Relaxed structures from a DFT study of Si on B's site next to Si on B's site in BN (F-43m)

They can include metastable forms and reference structures, such as a clean host or a free molecule. Learned potentials proposed many of the starting structures, and made any amorphous part.

A periodic cell (B126N128Si2, charge +2), relaxed in DD-r2SCAN (22.4% exact exchange):
256
Lattice="-7.1836 7.1836 7.1836 7.1836 -7.1836 7.1836 7.1836 7.1836 -7.1836" pbc="T T T"
N 6.268 6.269 -4.522
B 7.147 7.148 -3.67
B 3.589 3.59 -3.586
B 8.987 5.339 -3.639
B 5.372 5.373 -3.599
B 5.338 8.988 -3.639
N 8.011 6.216 -2.766
N 6.214 8.012 -2.766
N 8.079 2.692 -2.693
N 6.269 4.473 -2.695
N 9.88 4.483 -2.696
N 4.472 6.27 -2.695
N 4.482 9.881 -2.696
B 5.375 3.578 -1.793
B 8.978 3.578 -1.796
B 7.142 5.339 -1.792
B 3.577 5.376 -1.793
B 5.338 7.143 -1.792
B 3.577 8.98 -1.796
N 8.08 0.898 -0.899
N 11.672 0.899 -0.899
N 2.691 2.692 -0.898
N 6.283 2.691 -0.898
N 9.876 2.692 -0.899
N 4.484 4.485 -0.897
N 8.078 4.484 -0.896
N 2.689 6.285 -0.898
N 6.277 6.278 -0.895
N 4.483 8.08 -0.896
N 2.691 9.877 -0.899
N 0.898 11.673 -0.899
B 7.186 0.003 -0.001
B 10.772 0.003 -0.004
B 1.794 1.796 -0.007
B 5.389 1.792 -0.004
B 8.975 1.793 -0.001
B 12.569 1.795 -0.006
B 3.588 3.589 -0.003
B 7.175 3.579 0.007
B 10.777 3.579 0.001
B 8.977 5.337 0.046
B 1.791 5.39 -0.004
B 5.371 5.372 0.012
B 0.001 7.187 -0.001
B 3.578 7.176 0.007
B 1.792 8.976 -0.001
B 5.336 8.978 0.046
B 3.578 10.778 0.001
B 1.794 12.571 -0.006
B 7.14 7.141 0.072
N 4.49 -0.896 0.896
N 8.082 -0.895 0.899
N 2.695 0.897 0.893
N 6.289 0.897 0.894
N 9.871 0.899 0.894
N 13.466 0.898 0.893
N 0.896 2.696 0.893
N 4.493 2.693 0.892
N 8.078 2.691 0.9
N 11.671 2.692 0.896
N 2.692 4.494 0.892
N 6.282 4.485 0.902
N 9.877 4.471 0.915
N 0.895 6.29 0.894
N 4.484 6.283 0.902
N 8.078 6.27 0.917
N -0.896 8.083 0.899
N 2.69 8.08 0.899
N 6.268 8.079 0.917
N 0.898 9.873 0.894
N 4.47 9.878 0.915
N 2.691 11.672 0.896
N 0.897 13.467 0.893
B 7.187 -1.784 1.807
B 10.774 -1.792 1.797
B 1.8 -0.006 1.775
B 5.4 0 1.785
B 8.977 0.003 1.796
B 12.556 -0.002 1.774
B -0.007 1.801 1.775
B 3.604 1.798 1.774
B 7.184 1.793 1.796
B 10.761 1.796 1.785
B 1.797 3.605 1.774
B 5.386 3.588 1.797
B 8.974 3.579 1.807
B -0.001 5.401 1.785
B 3.586 5.388 1.797
B 7.175 5.372 1.815
B -1.785 7.188 1.807
B 1.792 7.185 1.796
B 5.371 7.176 1.815
B 0.002 8.978 1.796
B 3.578 8.975 1.807
B -1.793 10.775 1.797
B 1.795 10.762 1.785
B -0.004 12.558 1.774
N 4.49 -2.695 2.695
N 8.083 -2.689 2.7
N 2.696 -0.902 2.686
N 6.288 -0.895 2.697
N 9.874 -0.897 2.694
N 0.897 0.898 2.682
N 4.506 0.898 2.677
N 8.08 0.898 2.695
N 11.654 0.898 2.677
N -0.903 2.698 2.686
N 2.709 2.711 2.662
N 6.287 2.693 2.694
N 9.872 2.69 2.697
N 0.897 4.508 2.677
N 4.491 4.493 2.693
N 8.078 4.484 2.7
N -0.896 6.29 2.697
N 2.692 6.288 2.694
N 6.282 6.283 2.699
N -2.69 8.084 2.7
N 0.897 8.082 2.695
N 4.483 8.079 2.7
N -0.899 9.875 2.694
N 2.689 9.874 2.697
N 0.896 11.655 2.677
B 3.639 -0.008 3.545
B 1.83 1.831 3.513
B -0.01 3.64 3.545
B 7.186 -3.591 3.596
B 5.399 -1.802 3.587
B 8.978 -1.794 3.597
B 7.186 0.001 3.594
B 10.76 -0.003 3.588
B 5.401 1.798 3.588
B 8.974 1.794 3.594
B 3.605 3.606 3.585
B 7.183 3.59 3.597
B 10.762 3.598 3.587
B -1.803 5.4 3.587
B 1.797 5.402 3.588
B 5.388 5.389 3.597
B 8.974 5.387 3.596
B -3.593 7.188 3.596
B 0 7.187 3.594
B 3.588 7.184 3.597
B 7.181 7.182 3.598
B -1.795 8.979 3.597
B 1.793 8.976 3.594
B 5.386 8.975 3.596
B -0.004 10.761 3.588
B 3.597 10.763 3.587
N 2.763 0.967 4.418
N 0.966 2.764 4.418
N 8.081 -4.491 4.49
N 6.288 -2.696 4.489
N 9.872 -2.697 4.492
N 4.495 -0.901 4.488
N 8.081 -0.897 4.492
N 6.286 0.899 4.491
N 9.874 0.897 4.491
N 4.505 2.709 4.489
N 8.08 2.693 4.492
N -0.903 4.497 4.488
N 2.708 4.507 4.489
N 6.288 4.493 4.492
N 9.873 4.492 4.489
N -2.697 6.289 4.489
N 0.898 6.288 4.491
N 4.492 6.289 4.492
N -0.898 8.082 4.492
N 2.691 8.081 4.492
N -2.698 9.874 4.492
N 4.491 9.874 4.489
B 5.4 -3.605 5.386
B 8.976 -3.594 5.388
B 3.642 -1.847 5.385
B 7.186 -1.797 5.387
Si 1.841 -0.046 5.377
B 5.4 0 5.387
B 8.975 -0.001 5.389
Si -0.047 1.842 5.377
B 3.639 1.836 5.391
B 7.186 1.797 5.389
B -1.848 3.643 5.385
B 1.835 3.641 5.391
B 5.4 3.603 5.39
B 8.975 3.592 5.387
B -3.607 5.401 5.386
B -0.001 5.402 5.387
B 3.602 5.402 5.39
B 7.185 5.39 5.388
B -1.798 7.187 5.387
B 1.795 7.187 5.389
B 5.389 7.186 5.388
B -3.595 8.977 5.388
B -0.002 8.976 5.389
B 3.591 8.976 5.387
N 8.08 -6.286 6.284
N 6.289 -4.494 6.284
N 4.509 -2.714 6.286
N 8.079 -2.694 6.285
N 6.286 -0.898 6.285
N 4.494 0.9 6.288
N 8.08 0.898 6.285
N 2.7 2.702 6.289
N 6.288 2.695 6.286
N -2.715 4.51 6.286
N 0.899 4.496 6.288
N 4.493 4.494 6.287
N -4.496 6.29 6.284
N -0.899 6.287 6.285
N 2.694 6.289 6.286
N 6.286 6.287 6.285
N -2.695 8.08 6.285
N 2.778 -0.984 6.364
N 0.897 0.898 6.407
N -0.985 2.78 6.364
B 7.183 -3.591 7.177
B 5.399 -1.799 7.185
B 3.641 0.002 7.229
B 5.399 1.803 7.191
B 0 3.642 7.229
B 3.606 3.608 7.196
B 7.186 3.59 7.18
B -1.8 5.401 7.185
B 1.802 5.4 7.191
B 5.389 5.391 7.181
B -3.592 7.184 7.177
B 1.837 1.838 7.256
N 6.286 -2.693 8.08
N 4.507 -0.899 8.099
N 2.709 0.9 8.1
N 0.899 2.71 8.1
N 4.493 2.697 8.085
N -0.9 4.508 8.099
N 2.695 4.494 8.085
N 6.285 4.485 8.075
N 4.484 6.287 8.075
B 5.379 -3.585 8.969
B 3.593 -1.798 8.99
B 1.797 -0.002 9
B -0.004 1.798 9
B 3.606 1.804 8.999
B -1.799 3.594 8.99
B 1.802 3.608 8.999
B -3.586 5.38 8.969
N 4.487 -2.693 9.878
N 2.693 -0.898 9.881
N 0.897 0.898 9.88
N -0.9 2.694 9.881
N 2.695 2.696 9.883
N 4.486 4.487 9.876
B 1.796 1.797 10.782
N 0.896 -0.897 11.674
N -0.898 0.898 11.674
N 2.691 0.898 11.674
B 1.792 0.002 12.571
B 0.001 1.793 12.571
B -0.001 0 14.36

A periodic cell (B126N128Si2, charge +1, net moment 1 μB), relaxed in DD-r2SCAN (22.4% exact exchange):
256
Lattice="-7.1836 7.1836 7.1836 7.1836 -7.1836 7.1836 7.1836 7.1836 -7.1836" pbc="T T T"
N 4.488 4.489 -4.489
N 8.082 4.465 -4.464
N 6.282 6.283 -4.483
N 4.464 8.084 -4.464
B 7.183 3.578 -3.578
B 10.773 3.589 -3.59
B 5.382 5.383 -3.583
B 8.984 5.373 -3.568
B 3.577 7.184 -3.578
B 7.18 7.181 -3.576
B 5.372 8.985 -3.568
B 3.588 10.774 -3.59
N 8.08 2.687 -2.686
N 6.284 4.487 -2.69
N 9.877 4.482 -2.684
N 4.486 6.285 -2.689
N 8.08 6.282 -2.687
N 2.685 8.081 -2.686
N 6.281 8.081 -2.687
N 4.481 9.879 -2.684
B 7.184 1.792 -1.792
B 10.765 1.8 -1.8
B 5.392 3.592 -1.795
B 8.976 3.588 -1.79
B 3.591 5.393 -1.795
B 7.182 5.386 -1.791
B 1.791 7.185 -1.792
B 5.385 7.183 -1.791
B 3.586 8.977 -1.79
B 1.799 10.767 -1.8
N 8.08 0.898 -0.895
N 11.665 0.902 -0.899
N 2.736 2.737 -0.937
N 6.285 2.692 -0.896
N 9.873 2.694 -0.896
N 4.497 4.498 -0.896
N 8.079 4.488 -0.896
N 2.691 6.286 -0.896
N 6.286 6.287 -0.896
N 0.897 8.082 -0.895
N 4.487 8.08 -0.896
N 2.693 9.874 -0.896
N 0.901 11.666 -0.899
B 7.185 0 0.001
B 10.765 0.001 0.002
B 5.395 1.795 0.002
B 8.976 1.796 0.001
B 12.518 1.833 0.004
B 3.614 3.615 0.004
B 7.183 3.591 0.001
B 10.761 3.603 0.001
B 1.794 5.397 0.002
B 5.392 5.393 0.001
B 8.975 5.389 -0.001
B -0.001 7.186 0.001
B 3.59 7.184 0.001
B 1.795 8.977 0.001
B 5.388 8.977 -0.001
B 0 10.767 0.002
B 3.602 10.762 0.001
B 1.831 12.519 0.004
Si 0.06 0.061 0.056
Si 1.733 1.734 0.056
N 8.081 -0.896 0.897
N 11.665 -0.899 0.903
N 6.287 0.897 0.9
N 9.874 0.899 0.9
N 4.496 2.695 0.903
N 8.08 2.691 0.897
N 11.649 2.716 0.902
N 2.694 4.497 0.903
N 6.286 4.489 0.897
N 9.87 4.494 0.896
N 0.895 6.288 0.9
N 4.488 6.287 0.897
N 8.079 6.286 0.895
N -0.897 8.082 0.897
N 2.69 8.081 0.897
N 6.285 8.081 0.895
N 0.898 9.875 0.9
N 4.493 9.872 0.896
N -0.9 11.666 0.903
N 2.715 11.651 0.902
N 2.805 0.818 0.982
N 13.356 0.978 0.982
N 0.817 2.806 0.982
N 0.977 13.357 0.982
B 10.766 -1.799 1.8
B 5.401 -0.005 1.804
B 8.976 0.001 1.797
B 12.518 0 1.837
B 3.642 1.796 1.837
B 7.185 1.795 1.797
B 10.76 1.8 1.804
B 1.794 3.644 1.837
B 5.394 3.595 1.8
B 8.976 3.589 1.791
B -0.006 5.402 1.804
B 3.594 5.396 1.8
B 7.183 5.385 1.789
B 1.794 7.186 1.797
B 5.384 7.184 1.789
B 0 8.977 1.797
B 3.588 8.977 1.791
B -1.8 10.768 1.799
B 1.799 10.761 1.804
B -0.001 12.52 1.837
B 1.832 -0.037 1.858
B -0.039 1.833 1.858
N 2.714 -0.919 2.733
N 6.289 -0.899 2.696
N 9.873 -0.896 2.695
N 0.897 0.898 2.71
N 4.513 0.896 2.719
N 8.08 0.898 2.695
N -0.921 2.715 2.733
N 2.695 2.696 2.7
N 6.288 2.692 2.695
N 9.871 2.695 2.696
N 0.895 4.514 2.719
N 4.489 4.491 2.695
N 8.081 4.481 2.683
N -0.9 6.291 2.696
N 2.691 6.289 2.695
N 6.281 6.282 2.684
N 0.897 8.082 2.695
N 4.48 8.082 2.683
N -0.897 9.874 2.695
N 2.694 9.873 2.696
B 5.389 -1.795 3.594
B 8.976 -1.788 3.585
B 3.606 -0.005 3.615
B 7.185 0.001 3.594
B 1.798 1.799 3.608
B 5.401 1.795 3.606
B 8.976 1.794 3.594
B -0.006 3.607 3.615
B 3.595 3.596 3.6
B 7.185 3.584 3.585
B -1.796 5.39 3.594
B 1.794 5.402 3.606
B 5.385 5.386 3.586
B 8.982 5.369 3.567
B 0 7.186 3.594
B 3.583 7.186 3.585
B 7.176 7.177 3.565
B -1.79 8.977 3.585
B 1.793 8.977 3.594
B 5.368 8.983 3.567
N 8.083 6.257 4.45
N 6.256 8.084 4.45
N 6.284 -2.69 4.487
N 9.876 -2.684 4.481
N 4.496 -0.899 4.5
N 8.08 -0.896 4.49
N 2.696 0.898 4.496
N 6.292 0.899 4.497
N 0.897 2.697 4.496
N 4.491 2.694 4.494
N 8.081 2.692 4.49
N -0.9 4.497 4.5
N 2.693 4.492 4.494
N 6.285 4.48 4.481
N 9.877 4.486 4.487
N -2.691 6.285 4.487
N 0.898 6.293 4.497
N 4.479 6.286 4.481
N -0.897 8.081 4.49
N 2.691 8.082 4.49
N -2.685 9.877 4.481
N 4.485 9.878 4.487
B 5.378 -3.583 5.38
B 8.975 -3.563 5.361
B 3.591 -1.796 5.393
B 7.178 -1.787 5.384
B 1.795 0 5.393
B 5.391 0.002 5.394
B -0.001 1.796 5.393
B 3.593 1.797 5.393
B 7.186 1.794 5.391
B -1.797 3.592 5.393
B 1.796 3.594 5.393
B 5.386 3.587 5.389
B -3.584 5.379 5.38
B 0.001 5.392 5.394
B 3.586 5.387 5.389
B 7.186 5.359 5.361
B -1.788 7.179 5.384
B 1.793 7.187 5.391
B 5.358 7.187 5.361
B -3.564 8.976 5.361
N 6.242 6.243 6.247
N 6.282 -4.488 6.281
N 4.486 -2.691 6.286
N 8.076 -2.686 6.284
N 2.692 -0.897 6.287
N 6.284 -0.895 6.288
N 0.897 0.898 6.287
N 4.49 0.9 6.287
N -0.898 2.693 6.287
N 2.692 2.693 6.288
N 6.286 2.694 6.287
N -2.692 4.487 6.286
N 0.898 4.491 6.287
N 4.48 4.482 6.288
N -4.489 6.283 6.281
N -0.896 6.285 6.288
N 2.692 6.287 6.287
N -2.687 8.077 6.284
B 7.146 -3.54 7.187
B 5.375 -1.782 7.184
B -0.001 0.001 7.183
B 3.589 0.003 7.183
B 1.794 1.795 7.183
B 5.388 1.795 7.184
B 0.002 3.59 7.183
B 3.585 3.587 7.184
B -1.783 5.376 7.184
B 1.794 5.389 7.184
B 5.363 5.364 7.188
B -3.541 7.147 7.187
N 6.262 -2.671 8.086
N 4.484 -0.892 8.079
N 2.692 0.899 8.079
N 0.898 2.694 8.079
N 4.489 2.693 8.081
N -0.893 4.486 8.079
N 2.691 4.49 8.081
N -2.672 6.263 8.086
B 5.371 -3.576 8.991
B 3.588 -1.793 8.974
B 1.796 -0.001 8.971
B 5.39 0.003 8.974
B -0.003 1.797 8.971
B 3.594 1.795 8.973
B -1.794 3.589 8.974
B 1.794 3.595 8.973
B -3.577 5.372 8.991
B 0.002 5.391 8.974
N 4.483 -2.688 9.882
N 2.696 -0.901 9.867
N 0.897 0.898 9.869
N 4.497 0.898 9.867
N -0.902 2.697 9.867
N 2.696 2.697 9.868
N -2.689 4.484 9.882
N 0.897 4.499 9.867
B 1.801 1.802 10.748
B 3.61 -0.003 10.751
B -0.004 3.611 10.751
B 3.592 3.593 10.769
N 2.721 0.895 11.633
N 0.894 2.722 11.633
B 1.83 -0.035 12.459
B -0.036 1.831 12.459
N 0.897 0.898 13.197

A periodic cell (B126N128Si2), relaxed in DD-r2SCAN (22.4% exact exchange):
256
Lattice="-7.1836 7.1836 7.1836 7.1836 -7.1836 7.1836 7.1836 7.1836 -7.1836" pbc="T T T"
N 8.083 4.458 -4.457
N 6.281 6.282 -4.482
N 4.457 8.084 -4.457
B 7.184 3.577 -3.576
B 10.776 3.588 -3.587
B 5.384 5.386 -3.586
B 8.986 5.375 -3.573
B 3.576 7.186 -3.576
B 7.182 7.183 -3.58
B 5.374 8.987 -3.573
B 3.587 10.777 -3.587
N 8.08 2.684 -2.684
N 6.284 4.486 -2.689
N 9.879 4.481 -2.682
N 4.485 6.285 -2.689
N 8.081 6.281 -2.687
N 2.683 8.081 -2.684
N 6.28 8.082 -2.687
N 4.48 9.88 -2.682
B 7.183 1.792 -1.791
B 10.769 1.797 -1.798
B 5.388 3.592 -1.795
B 8.978 3.587 -1.79
B 3.59 5.389 -1.795
B 7.182 5.386 -1.793
B 1.791 7.185 -1.791
B 5.384 7.183 -1.793
B 3.586 8.979 -1.79
N 8.08 0.898 -0.894
N 11.662 0.902 -0.9
N 2.716 2.717 -0.921
N 6.285 2.692 -0.897
N 9.873 2.693 -0.895
N 4.492 4.493 -0.896
N 8.079 4.488 -0.896
N 2.691 6.287 -0.897
N 6.284 6.286 -0.897
N 0.897 8.082 -0.894
N 4.487 8.08 -0.896
N 2.692 9.874 -0.895
N 0.901 11.663 -0.9
B 7.184 0.001 0.002
B 10.768 0 0.002
B 5.392 1.796 0.002
B 8.977 1.795 0.002
B 12.517 1.824 0.011
B 3.599 3.6 0.002
B 7.183 3.59 -0.001
B 10.762 3.603 0.003
B 1.794 5.394 0.002
B 5.388 5.389 -0.001
B 8.976 5.389 -0.001
B -0.001 7.185 0.002
B 3.589 7.184 -0.001
B 1.794 8.978 0.002
B 5.388 8.977 -0.001
B -0.001 10.77 0.002
B 3.602 10.763 0.003
B 1.823 12.518 0.011
Si 0.132 0.133 0.098
Si 1.662 1.663 0.098
N 8.081 -0.895 0.896
N 11.66 -0.901 0.904
N 6.287 0.896 0.901
N 9.874 0.9 0.901
N 4.501 2.697 0.904
N 8.08 2.691 0.896
N 11.645 2.719 0.904
N 2.696 4.502 0.904
N 6.286 4.489 0.895
N 9.869 4.495 0.895
N 0.895 6.288 0.901
N 4.488 6.287 0.895
N 8.079 6.286 0.894
N -0.896 8.082 0.896
N 2.69 8.081 0.896
N 6.285 8.08 0.894
N 0.898 9.875 0.901
N 4.493 9.87 0.895
N 2.718 11.646 0.904
N -0.902 11.662 0.904
N 2.847 0.825 0.989
N 13.314 0.971 0.989
N 0.824 2.848 0.989
N 0.97 13.315 0.989
B 3.604 -1.81 1.81
B 10.768 -1.799 1.797
B 1.815 -0.02 1.822
B 5.401 -0.006 1.806
B 8.977 0.001 1.797
B 12.511 0.004 1.834
B -0.021 1.816 1.822
B 3.65 1.792 1.834
B 7.184 1.795 1.797
B 10.76 1.802 1.806
B -1.811 3.605 1.81
B 5.392 3.595 1.797
B 8.974 3.589 1.791
B 1.791 3.651 1.834
B -0.007 5.402 1.806
B 3.594 5.394 1.797
B 7.181 5.384 1.787
B 1.794 7.185 1.797
B 5.383 7.183 1.787
B 0 8.978 1.797
B 3.587 8.975 1.791
B 1.801 10.761 1.806
B 0.003 12.512 1.834
N 11.671 -2.695 2.694
N 2.714 -0.919 2.731
N 6.292 -0.9 2.698
N 9.872 -0.897 2.696
N 0.897 0.898 2.718
N 4.521 0.895 2.727
N 8.08 0.898 2.696
N -0.92 2.715 2.731
N 2.696 2.698 2.701
N 6.289 2.692 2.696
N 9.869 2.696 2.698
N 0.894 4.522 2.727
N 4.489 4.491 2.694
N 8.079 4.479 2.679
N -0.902 6.293 2.698
N 2.691 6.29 2.696
N 6.279 6.28 2.679
N 0.897 8.082 2.696
N 4.477 8.081 2.679
N -0.898 9.873 2.696
N 2.695 9.87 2.698
B 5.39 -1.797 3.596
B 8.977 -1.791 3.587
B 3.603 -0.008 3.611
B 7.186 0 3.596
B 1.795 1.796 3.604
B 5.402 1.794 3.608
B 8.975 1.796 3.596
B -0.009 3.605 3.611
B 3.593 3.594 3.598
B 7.183 3.587 3.587
B -1.798 5.391 3.596
B 1.793 5.403 3.608
B 5.385 5.386 3.587
B 8.978 5.367 3.565
B -0.001 7.187 3.596
B 3.586 7.185 3.587
B 7.174 7.175 3.563
B -1.792 8.979 3.587
B 1.795 8.976 3.596
B 5.366 8.979 3.565
N 8.082 6.248 4.436
N 6.247 8.083 4.436
N 6.286 -2.691 4.487
N 9.877 -2.687 4.483
N 4.497 -0.901 4.501
N 8.081 -0.896 4.491
N 2.698 0.897 4.497
N 6.294 0.898 4.5
N 0.896 2.699 4.497
N 4.492 2.695 4.495
N 8.08 2.692 4.491
N -0.902 4.499 4.501
N 2.694 4.493 4.495
N 6.284 4.483 4.483
N 9.875 4.487 4.487
N -2.693 6.287 4.487
N 0.897 6.295 4.5
N 4.482 6.285 4.483
N -0.897 8.082 4.491
N 2.691 8.081 4.491
N -2.688 9.878 4.483
N 4.486 9.876 4.487
B 5.385 -3.59 5.386
B 8.976 -3.577 5.371
B 3.593 -1.798 5.393
B 7.181 -1.79 5.386
B 1.796 -0.001 5.39
B 5.392 0 5.394
B -0.002 1.797 5.39
B 3.593 1.796 5.391
B 7.186 1.795 5.393
B -1.799 3.594 5.393
B 1.795 3.594 5.391
B 5.387 3.59 5.389
B 8.98 3.586 5.386
B -3.591 5.386 5.386
B -0.001 5.393 5.394
B 3.589 5.388 5.389
B 7.184 5.373 5.371
B -1.791 7.182 5.386
B 1.794 7.187 5.393
B 5.372 7.186 5.371
B -3.579 8.978 5.371
N 6.288 -4.493 6.285
N 4.487 -2.692 6.288
N 8.077 -2.683 6.283
N 2.693 -0.898 6.287
N 6.285 -0.895 6.289
N 0.897 0.898 6.286
N 4.491 0.899 6.287
N -0.899 2.694 6.287
N 2.693 2.694 6.286
N 6.286 2.693 6.287
N -2.694 4.488 6.288
N 0.898 4.492 6.287
N 4.485 4.486 6.288
N -4.494 6.289 6.285
N -0.896 6.286 6.289
N 2.692 6.287 6.287
N 6.262 6.263 6.262
N -2.684 8.078 6.283
B 7.154 -3.538 7.195
B 5.376 -1.784 7.186
B -0.001 0 7.181
B 3.589 0.003 7.182
B 1.795 1.796 7.181
B 5.388 1.796 7.183
B 0.002 3.59 7.182
B 3.589 3.59 7.182
B -1.785 5.377 7.186
B 1.795 5.389 7.183
B 5.378 5.38 7.186
B -3.54 7.155 7.195
N 6.259 -2.666 8.088
N 4.484 -0.891 8.079
N 2.693 0.899 8.077
N 0.898 2.694 8.077
N 4.489 2.693 8.079
N -0.892 4.485 8.079
N 2.691 4.49 8.079
N -2.668 6.26 8.088
B 3.587 -1.793 8.975
B 1.796 -0.001 8.971
B 5.39 0.004 8.974
B -0.002 1.797 8.971
B 3.595 1.797 8.971
B -1.794 3.589 8.975
B 1.796 3.596 8.971
B 5.384 3.586 8.981
B 0.003 5.391 8.974
N 4.481 -2.686 9.883
N 2.696 -0.901 9.864
N 0.897 0.898 9.865
N 4.5 0.899 9.863
N -0.902 2.697 9.864
N 2.698 2.699 9.863
N -2.687 4.482 9.883
N 0.898 4.501 9.863
B 3.611 0 10.749
B 1.803 1.805 10.746
B -0.001 3.612 10.749
B 3.593 3.594 10.771
N 2.731 0.896 11.62
N 0.895 2.732 11.62
B 1.82 -0.025 12.436
B -0.026 1.821 12.436
N 0.897 0.898 13.107
